Simulation summary

lithium indium chloride (LiIn$_{5}$Cl$_{6}$) (C2/m) by r²SCAN+rVV10 => formation energy -1.14 eV/atom
AgAsO$_{5}$Sn (C2/c) by r²SCAN => gap slope with pressure 22.9 meV/GPa, theoretical gap slope with log volume -2.18 eV, hydrostatic bulk modulus 95.3 GPa
C6H10N4 (P21/c) by r²SCAN+rVV10 => electron mass (along b) 0.90 m_e, electron mass (along c) 3.9 m_e
intermetallic Sr$_{2}$RhAu (P2$_{1}$/m) by r²SCAN => wavelength (dip in reflectance) 480 nm, reflectance (dip in reflectance) 47 %